Relaxed structures from a DFT study of Au on Ga's site at the perfect screw dislocation in GaAs (F-43m)

They can include metastable forms and reference structures, such as a clean host or a free molecule. Learned potentials proposed many of the starting structures, and made any amorphous part.

The defect in the dipole's cell (As288AuGa287, charge -2), relaxed in r2SCAN:
576
Lattice="21.2493 -19.6576 2.0034 20.655 19.6576 -2.0062 0 0 16.0337" pbc="T T T"
Ga 30.105 10.235 -0.965
As 27.774 9.473 -0.75
Ga 13.841 6.896 -0.676
As 13.842 9.346 -0.744
As 25.468 6.179 -0.56
Ga 16.155 10.181 -0.595
Ga 23.126 10.259 -0.563
As 16.15 12.633 -0.555
Ga 25.428 13.56 -0.588
As 18.514 6.121 -0.503
Ga 20.826 6.962 -0.485
As 20.813 9.418 -0.525
As 23.115 12.717 -0.502
Ga 18.456 13.474 -0.468
Ga 18.546 3.669 -0.36
As 18.438 15.927 -0.318
Ga 20.732 16.78 -0.289
Ga 40.713 0.392 0.037
As 20.657 19.23 -0.022
Ga 5.786 0.487 0.113
Ga 14.121 -2.952 0.378
Ga 30.005 0.522 0.371
As 5.687 2.927 0.383
Ga 35.964 3.595 0.45
Ga 27.971 -2.859 0.478
As 33.662 2.721 0.63
Ga 8.003 3.705 0.615
As 11.852 -3.879 0.693
As 8.01 6.169 0.726
As 30.401 -6.944 0.82
Ga 11.809 -6.294 0.774
Ga 31.287 6.953 0.916
As 10.336 9.415 0.971
As 31.29 9.414 0.989
As 9.458 -6.966 1.123
Ga 10.33 6.958 1.056
Ga 32.72 -6.127 1.163
As 28.939 6.258 1.218
Ga 12.665 10.203 1.209
As 32.657 -3.695 1.266
As 12.728 2.787 1.327
Ga 28.955 3.834 1.291
Ga 26.616 10.282 1.298
As 15.02 6.09 1.373
As 17.326 9.378 1.428
As 24.298 9.453 1.425
As 26.616 12.744 1.368
Ga 14.966 13.462 1.431
Ga 7.039 -2.763 1.531
Ga 15.034 3.635 1.519
As 21.995 6.152 1.527
Ga 17.335 6.923 1.477
Ga 24.308 6.995 1.452
Ga 19.637 10.217 1.479
As 19.625 12.671 1.531
Ga 21.932 13.514 1.527
As 4.74 -3.637 1.589
Ga 34.967 -2.962 1.575
As 26.668 2.9 1.578
As 10.711 -0.565 1.66
As 19.716 2.847 1.68
Ga 22.022 3.694 1.666
As 21.9 15.967 1.686
Ga 12.945 0.373 1.915
Ga 26.625 0.424 1.895
As 17.505 -0.454 2.019
As 34.849 -0.511 1.954
As 24.348 -0.404 1.977
Ga 37.17 0.349 2.027
Ga 2.276 0.439 2.009
Ga 19.801 0.399 1.966
As 6.956 -0.328 2.097
As 19.999 -16.814 2.301
Ga 22.299 -15.959 2.31
As 22.189 -3.695 2.275
Ga 17.569 -2.906 2.268
Ga 24.499 -2.851 2.306
As 22.275 -13.506 2.444
As 19.916 -6.992 2.435
Ga 22.228 -6.148 2.433
As 15.267 -3.751 2.4
As 37.156 2.802 2.404
Ga 4.531 3.737 2.405
Ga 17.617 -12.75 2.497
Ga 24.585 -12.667 2.512
As 17.614 -10.29 2.544
As 24.58 -10.215 2.536
Ga 19.927 -9.448 2.488
Ga 15.277 -6.205 2.537
As 29.256 -3.611 2.491
As 15.303 -13.591 2.601
As 26.889 -6.922 2.576
Ga 10.61 -2.91 2.613
Ga 26.89 -9.362 2.665
Ga 29.201 -6.039 2.729
As 9.176 3.018 2.717
Ga 12.963 -9.476 2.764
As 12.967 -7.025 2.775
Ga 32.477 3.635 2.776
As 32.477 6.106 2.849
Ga 30.067 0.625 2.981
Ga 30.111 10.249 3.046
Ga 9.075 0.614 3.066
As 11.524 6.116 3.129
As 33.905 -7.011 3.199
Ga 8.287 -6.096 3.192
Ga 11.524 3.651 3.224
Au 31.576 -2.825 3.336
As 30.12 3.043 3.26
Ga 13.844 6.926 3.332
Ga 27.785 7.008 3.282
As 13.832 9.382 3.265
As 27.783 9.466 3.275
As 8.314 -3.625 3.365
Ga 16.151 10.196 3.413
Ga 23.123 10.251 3.445
As 16.142 12.649 3.449
Ga 25.425 13.551 3.412
As 18.508 6.11 3.504
As 25.471 6.183 3.45
Ga 20.82 6.954 3.521
As 20.81 9.411 3.48
As 23.114 12.708 3.503
Ga 18.45 13.485 3.542
As 36.199 -3.747 3.575
As 16.222 2.808 3.582
Ga 18.534 3.654 3.648
Ga 25.501 3.725 3.566
Ga 38.496 -2.913 3.7
Ga 3.541 -2.832 3.653
As 23.193 2.883 3.688
As 18.423 15.94 3.69
Ga 20.721 16.789 3.722
As 27.921 -0.34 3.871
As 38.443 -0.458 3.961
As 3.384 -0.392 3.995
As 20.965 -0.426 3.993
Ga 16.267 0.37 3.962
Ga 23.249 0.43 3.963
Ga 40.732 0.397 4.009
As 20.632 19.24 4.001
As 13.937 -0.481 4.065
Ga 5.65 0.444 4.077
Ga 33.854 0.371 4.114
As 23.478 -16.77 4.289
Ga 18.809 -16.009 4.337
As 18.734 -3.728 4.286
Ga 21.037 -2.877 4.253
Ga 18.759 -6.181 4.434
As 25.694 -3.635 4.369
Ga 14.077 -2.925 4.385
Ga 28.031 -2.797 4.358
As 31.658 -0.557 4.396
As 5.709 2.912 4.392
As 18.794 -13.548 4.479
As 25.763 -13.468 4.522
Ga 21.105 -12.701 4.457
As 21.1 -10.244 4.495
Ga 23.415 -9.399 4.524
As 16.45 -7.021 4.526
As 23.407 -6.943 4.462
Ga 25.724 -6.091 4.535
Ga 35.981 3.647 4.472
Ga 16.454 -9.475 4.566
Ga 14.143 -12.761 4.652
Ga 28.077 -12.637 4.69
As 14.144 -10.307 4.717
As 28.082 -10.187 4.689
As 11.743 -3.66 4.678
As 33.691 2.806 4.681
Ga 7.997 3.842 4.674
As 7.989 6.263 4.748
As 30.42 -6.921 4.804
Ga 11.757 -6.145 4.775
Ga 30.407 -9.371 4.914
Ga 31.284 6.939 4.919
As 10.344 9.429 4.975
As 31.286 9.403 4.993
As 9.45 -6.943 5.14
Ga 10.334 6.975 5.059
Ga 32.777 -6.234 5.216
As 28.961 6.168 5.25
As 32.851 -3.848 5.288
Ga 12.678 10.185 5.262
Ga 26.605 10.29 5.303
As 12.722 2.737 5.364
Ga 28.964 3.7 5.366
As 15.015 6.071 5.375
As 17.326 9.373 5.429
As 24.294 9.447 5.433
As 26.6 12.742 5.378
Ga 7.058 -2.806 5.504
Ga 15.032 3.609 5.533
As 21.991 6.152 5.534
Ga 17.331 6.916 5.483
Ga 24.303 6.988 5.462
Ga 19.639 10.215 5.484
As 19.632 12.673 5.532
Ga 14.984 13.444 5.464
Ga 21.941 13.519 5.531
As 4.746 -3.653 5.588
Ga 35.076 -2.987 5.644
As 26.648 2.915 5.59
Ga 9.039 0.561 5.671
As 19.715 2.847 5.684
Ga 22.021 3.697 5.668
As 21.913 15.975 5.684
Ga 19.785 0.397 5.941
Ga 26.761 0.467 5.852
As 17.5 -0.463 5.966
As 35.138 -0.518 5.964
As 6.831 -0.385 6.026
As 24.446 -0.383 5.983
Ga 37.364 0.371 6.036
Ga 12.85 0.333 6.128
Ga 2.27 0.44 6.053
As 20.002 -16.811 6.303
Ga 22.302 -15.96 6.312
As 22.206 -3.682 6.293
Ga 17.56 -2.911 6.262
Ga 24.516 -2.831 6.318
As 22.286 -13.504 6.449
As 19.926 -6.979 6.45
Ga 22.24 -6.137 6.445
As 15.259 -3.76 6.38
As 37.194 2.813 6.402
Ga 4.528 3.735 6.386
Ga 17.63 -12.727 6.509
Ga 24.597 -12.657 6.52
As 24.592 -10.204 6.543
Ga 19.936 -9.434 6.5
Ga 15.274 -6.214 6.532
As 29.248 -3.633 6.537
As 15.321 -13.553 6.622
As 17.624 -10.271 6.558
As 26.907 -6.915 6.581
As 9.17 2.875 6.647
Ga 12.958 -9.481 6.738
Ga 26.912 -9.37 6.663
As 12.957 -7.025 6.722
Ga 29.236 -6.083 6.741
Ga 10.607 -3.011 6.824
Ga 32.438 3.644 6.801
As 32.458 6.112 6.868
As 31.655 -0.562 6.954
Ga 31.603 -3.01 7.137
As 10.695 -0.586 7.079
As 11.51 6.107 7.13
Ga 30.105 10.235 7.052
Ga 8.266 -6.104 7.212
Ga 11.479 3.647 7.198
As 33.926 -7.034 7.273
Ga 13.847 6.882 7.343
Ga 27.775 7.022 7.259
As 13.854 9.328 7.275
As 27.774 9.47 7.269
As 8.271 -3.647 7.404
As 30.127 2.87 7.351
Ga 16.163 10.173 7.425
Ga 25.43 13.56 7.427
As 18.516 6.119 7.511
As 25.469 6.177 7.458
Ga 20.827 6.961 7.531
As 20.815 9.417 7.489
Ga 23.127 10.259 7.452
As 16.164 12.625 7.463
As 23.117 12.716 7.513
As 36.255 -3.763 7.639
As 16.245 2.813 7.597
Ga 25.493 3.718 7.602
Ga 18.468 13.472 7.551
Ga 38.533 -2.911 7.742
Ga 3.558 -2.824 7.653
As 23.182 2.884 7.694
Ga 18.546 3.667 7.654
As 18.459 15.925 7.708
Ga 20.749 16.783 7.732
Ga 33.801 0.318 7.887
Ga 23.237 0.431 7.936
As 38.454 -0.461 8.033
As 3.483 -0.379 8.007
As 20.936 -0.421 7.986
As 27.794 -0.39 7.964
Ga 16.429 0.378 7.965
As 20.663 19.233 7.996
As 14.185 -0.503 8.052
Ga 40.728 0.401 8.052
Ga 5.786 0.487 8.129
As 23.472 -16.766 8.301
Ga 18.832 -15.99 8.346
As 18.719 -3.721 8.292
Ga 21.023 -2.871 8.256
Ga 18.75 -6.176 8.442
As 25.706 -3.653 8.381
Ga 14.118 -2.953 8.394
Ga 28.035 -2.82 8.444
Ga 30.002 0.549 8.357
As 5.687 2.927 8.399
As 18.809 -13.535 8.485
As 25.765 -13.467 8.533
Ga 21.117 -12.694 8.463
As 21.109 -10.24 8.501
Ga 23.423 -9.398 8.534
As 16.437 -7.013 8.537
As 23.414 -6.945 8.471
Ga 25.734 -6.105 8.548
Ga 35.975 3.606 8.462
Ga 16.444 -9.47 8.576
As 33.672 2.737 8.644
Ga 8.003 3.703 8.631
Ga 14.128 -12.745 8.665
Ga 28.074 -12.619 8.733
As 14.123 -10.28 8.727
As 28.082 -10.171 8.716
As 11.849 -3.879 8.709
As 8.01 6.168 8.741
As 30.413 -6.93 8.829
Ga 11.808 -6.295 8.791
Ga 30.418 -9.391 8.93
Ga 31.286 6.957 8.935
As 10.339 9.407 8.987
As 31.288 9.417 9.009
As 9.457 -6.966 9.14
Ga 10.332 6.949 9.07
Ga 32.725 -6.128 9.205
As 28.94 6.255 9.243
Ga 12.673 10.175 9.221
As 32.705 -3.644 9.306
As 12.729 2.784 9.342
Ga 28.958 3.829 9.322
Ga 26.616 10.282 9.316
As 15.026 6.078 9.391
As 17.333 9.369 9.445
As 24.298 9.452 9.442
As 26.615 12.745 9.385
Ga 14.984 13.445 9.449
Ga 7.04 -2.764 9.546
Ga 15.036 3.626 9.537
As 21.995 6.152 9.544
Ga 17.339 6.916 9.494
Ga 24.308 6.994 9.469
Ga 19.643 10.213 9.496
As 19.634 12.667 9.548
Ga 21.939 13.512 9.544
As 4.741 -3.637 9.603
Ga 35.037 -2.931 9.613
As 26.668 2.901 9.599
As 10.71 -0.566 9.676
As 19.715 2.848 9.696
Ga 22.02 3.695 9.683
As 21.912 15.965 9.704
Ga 12.945 0.371 9.931
Ga 26.616 0.426 9.916
As 17.503 -0.454 10.036
As 34.893 -0.483 9.95
As 24.341 -0.399 9.995
Ga 2.281 0.44 10.026
Ga 19.799 0.401 9.982
Ga 37.213 0.368 10.039
As 6.955 -0.329 10.113
As 20.008 -16.805 10.317
Ga 22.308 -15.95 10.327
As 22.197 -3.692 10.29
Ga 17.563 -2.905 10.283
Ga 24.507 -2.842 10.323
Ga 22.233 -6.144 10.449
As 15.263 -3.751 10.416
As 37.167 2.812 10.417
Ga 4.532 3.735 10.422
As 22.285 -13.496 10.461
Ga 17.622 -12.744 10.513
Ga 24.596 -12.656 10.529
Ga 19.932 -9.444 10.504
As 19.921 -6.988 10.451
As 15.309 -13.583 10.618
As 17.618 -10.285 10.561
As 24.596 -10.199 10.554
As 26.915 -6.898 10.603
Ga 15.275 -6.204 10.554
As 29.271 -3.618 10.602
Ga 10.609 -2.91 10.63
Ga 26.912 -9.351 10.682
As 9.175 3.015 10.733
Ga 12.962 -9.475 10.782
As 12.965 -7.025 10.792
Ga 29.253 -6.086 10.778
Ga 32.477 3.632 10.777
Ga 30.023 0.606 10.937
As 32.473 6.102 10.867
Ga 9.074 0.612 11.082
As 11.525 6.109 11.146
Ga 30.109 10.25 11.064
As 33.924 -7.036 11.206
Ga 8.287 -6.096 11.209
Ga 11.525 3.645 11.24
As 30.127 3.014 11.288
Ga 13.847 6.912 11.347
Ga 27.782 7.009 11.301
As 13.839 9.366 11.276
As 27.781 9.468 11.293
As 8.313 -3.625 11.382
Ga 31.578 -2.907 11.363
Ga 16.157 10.185 11.428
Ga 25.426 13.552 11.43
As 18.509 6.108 11.523
As 25.469 6.183 11.469
Ga 20.821 6.953 11.539
As 20.812 9.409 11.499
Ga 23.124 10.251 11.462
As 16.151 12.637 11.465
As 23.116 12.707 11.522
As 36.227 -3.759 11.598
As 16.222 2.806 11.602
Ga 25.496 3.724 11.587
Ga 18.458 13.479 11.557
Ga 38.524 -2.912 11.723
Ga 3.55 -2.831 11.669
As 23.189 2.884 11.705
Ga 18.535 3.653 11.666
As 18.437 15.934 11.708
Ga 20.731 16.787 11.738
As 27.905 -0.339 11.902
As 38.453 -0.459 11.981
As 3.386 -0.393 12.013
As 20.961 -0.426 12.009
Ga 16.267 0.37 11.981
Ga 23.244 0.433 11.984
Ga 40.742 0.397 12.029
As 20.632 19.236 12.022
As 13.937 -0.481 12.083
Ga 5.651 0.443 12.094
Ga 33.889 0.353 12.1
As 23.48 -16.769 12.307
As 18.727 -3.729 12.298
Ga 21.027 -2.877 12.262
Ga 18.82 -16.002 12.354
Ga 18.756 -6.182 12.448
As 25.691 -3.638 12.388
Ga 14.075 -2.925 12.403
As 31.652 -0.572 12.353
As 5.708 2.91 12.409
As 18.798 -13.544 12.495
As 25.762 -13.47 12.54
Ga 21.11 -12.698 12.474
As 21.103 -10.241 12.511
Ga 23.419 -9.398 12.542
As 16.447 -7.023 12.542
As 23.41 -6.942 12.478
Ga 28.009 -2.783 12.459
Ga 35.976 3.623 12.488
Ga 16.452 -9.478 12.582
Ga 25.729 -6.096 12.564
Ga 14.14 -12.766 12.668
Ga 28.076 -12.646 12.707
As 14.142 -10.311 12.734
As 28.078 -10.197 12.711
As 11.742 -3.66 12.696
As 33.674 2.777 12.682
Ga 7.996 3.838 12.691
Ga 11.756 -6.145 12.793
As 7.987 6.257 12.766
Ga 30.407 -9.414 12.94
As 30.413 -6.964 12.851
Ga 31.28 6.935 12.936
As 10.339 9.413 13
As 31.285 9.4 13.009
Ga 10.334 6.961 13.078
As 9.448 -6.942 13.158
Ga 32.772 -6.3 13.206
As 32.803 -3.888 13.267
As 28.958 6.163 13.265
Ga 12.672 10.175 13.257
Ga 26.603 10.293 13.32
As 12.721 2.737 13.382
Ga 28.962 3.693 13.387
As 15.015 6.072 13.396
As 17.326 9.372 13.449
As 26.599 12.745 13.397
Ga 7.06 -2.805 13.522
Ga 17.331 6.915 13.501
Ga 24.301 6.989 13.48
As 24.294 9.448 13.452
Ga 19.639 10.214 13.502
Ga 14.98 13.44 13.465
Ga 21.941 13.518 13.549
As 4.749 -3.652 13.607
Ga 35.072 -2.974 13.622
As 26.644 2.914 13.609
Ga 15.031 3.61 13.552
As 21.99 6.152 13.552
As 19.631 12.671 13.552
Ga 9.04 0.562 13.689
As 19.714 2.847 13.702
Ga 22.02 3.697 13.688
As 21.913 15.974 13.704
Ga 26.756 0.468 13.898
As 17.499 -0.464 13.984
As 35.126 -0.522 13.98
As 6.832 -0.385 14.044
As 24.439 -0.384 13.999
Ga 19.784 0.396 13.96
Ga 12.851 0.333 14.145
Ga 2.27 0.438 14.072
Ga 37.365 0.361 14.053
As 20.004 -16.812 14.321
Ga 22.304 -15.961 14.33
As 22.188 -3.687 14.297
Ga 17.559 -2.911 14.278
Ga 24.49 -2.833 14.33
As 15.258 -3.761 14.397
As 37.186 2.801 14.421
Ga 4.526 3.731 14.404
As 22.284 -13.506 14.467
Ga 17.623 -12.74 14.525
Ga 24.595 -12.661 14.538
Ga 19.93 -9.442 14.516
As 19.919 -6.986 14.463
Ga 15.273 -6.215 14.549
Ga 22.23 -6.142 14.459
As 15.311 -13.573 14.638
As 17.617 -10.281 14.574
As 24.587 -10.209 14.562
As 26.898 -6.927 14.607
As 29.211 -3.645 14.589
Ga 26.907 -9.38 14.687
As 12.956 -7.027 14.739
As 9.17 2.875 14.666
Ga 12.957 -9.484 14.755
Ga 29.224 -6.101 14.783
Ga 10.608 -3.01 14.843
Ga 32.423 3.627 14.826
As 32.455 6.099 14.881
As 31.639 -0.62 14.953
As 10.696 -0.585 15.097
Ga 8.266 -6.103 15.231
Ga 31.579 -3.061 15.175
Ga 11.48 3.648 15.217
As 11.508 6.108 15.151
As 33.92 -7.046 15.27
Ga 27.773 7.026 15.272
As 8.272 -3.646 15.423
As 30.119 2.843 15.363
As 36.224 -3.772 15.63
As 16.245 2.815 15.616
Ga 25.491 3.72 15.621
Ga 38.511 -2.92 15.738
Ga 3.559 -2.824 15.672
As 23.181 2.882 15.711
Ga 33.784 0.294 15.916
As 3.484 -0.38 16.025
As 20.935 -0.423 16.003
As 27.793 -0.417 15.983
Ga 16.43 0.379 15.984
Ga 23.237 0.428 15.957
As 14.186 -0.502 16.07
As 38.436 -0.472 16.056
As 23.47 -16.769 16.319
As 18.717 -3.724 16.308
Ga 21.021 -2.874 16.272
Ga 18.826 -15.999 16.363
As 25.653 -3.667 16.374
As 18.801 -13.544 16.503
Ga 21.11 -12.703 16.479
As 21.099 -10.249 16.518
As 23.394 -6.957 16.485
Ga 18.748 -6.179 16.458
As 25.761 -13.473 16.551
Ga 16.441 -9.476 16.592
Ga 23.411 -9.408 16.551
As 16.435 -7.017 16.553
Ga 25.708 -6.116 16.568
Ga 14.124 -12.754 16.682
As 14.12 -10.287 16.743
As 28.072 -10.182 16.737
Ga 28.069 -12.626 16.751
Ga 30.406 -9.394 16.949
